gaseous In(SiH3), name: (silyl)indium / PBE0-D3(BJ)//ωB97X-D3(BJ) (remark: not checked against measurements) / IP_vert: 7.38 eV / IP_ad: 7.10 eV / vertical electron affinity: 0.71 eV / adiabatic electron affinity: 0.78 eV / VDE of the anion: 0.80 eV
amorphous InGaZnO4 with 6.9 OH per nm², surface O atom (bonded to H and Ga, and to Si of the adsorbate; donating an H bond to O; 0.3 Å above the adsorbate-free surface's top heavy atom) beside intact adsorbed SiMe3Cl, coverage 0.86 per nm² / r²SCAN+rVV10 (remark: one small patch, and a learned potential made the glass; the surface is metastable, as it has a lower form; partly dissociated, with a bond stretched by over 18%; at best metastable, as a reacted form is lower) / bond distance R(O–H): 1.00 Å / bond distance R(O–Ga): 1.86 Å / r(O_surf–Si_ads): 1.86 Å / length of the hydrogen bond donated to oxygen, measured between H and the acceptor: 1.65 Å
amorphous oxide of In and Zn in the atomic ratio 1:2, O atom (bonded to 2 In and 3 Zn; 3.88 Å from the defect) at interstitial H (charge -1; as a hydroxyl; nearest metals In at 2.6 Å, Zn at 2.7 Å, In at 2.8 Å, Zn at 2.8 Å and Zn at 2.9 Å) / HSE06 on r²SCAN geometries (remark: such values missed their lab check; a learned potential made the glass; metals trap two of the electrons, and in HSE06 such forms are almost never as stable as charge +1; includes a lasting rearrangement of the glass) / ¹⁷O quadrupole coupling C_Q (eQV_zz/h): -3.35 MHz
wurtzite GaN containing 16.7 at.% yttrium relative to total cations, (0001) film, +1% biaxial strain, one Ga40Y8N48 SQS / r²SCAN+rVV10 / Q_Bader(Ga), mean: 1.63 e / Q_Bader(Y), mean: 2.00 e / Q_Bader(N), mean: -1.70 e